DFT results

Formula & Symmetry & System & Method & Strain energy E_s [meV atom⁻¹] & Average in-plane stress (tensile positive) [GPa] \\
\hline
Ga₆Se₇ & P2₁/m, #11 & biaxially strained by +1% in the (001) plane & DFT (PBEsol) & 1.146 & 0.964 \\